Computed values

vdW-DF3-opt2 run on Tl2SnS3 (C2/m, #12) finished: a = 22.928 Å, cell parameter along the b axis = 3.876 Å, unit cell dimension c = 7.373 Å, lattice parameter β = 94.12 °